Simulation summary

Task: estimate the SOGGA result for the AlCu2Sc (110) surface (Fm-3m) (4.3 Å slab).
Answer: work function 3.7 eV

Q: What does hybrid DFT (HSE06) give for a neutral Mo-on-Cu antisite in MoCuAl2 (Cmmm) (32-atom cell)?
A: The electronic density of states near the Fermi level (within about 0.4 eV) is 0.312 states/eV per atom.

Task: estimate the DFT (LDA) result for AuIr2Sc4 (R-3m).
Answer: electronic density of states near the Fermi level (within about 0.4 eV) 0.597 states/eV per atom

Task: estimate the SevenNet-l3i5 (machine-learned potential) result for La4Ni4FeRu3Al8 (I-42m).
Answer: V/N 18 Å³/atom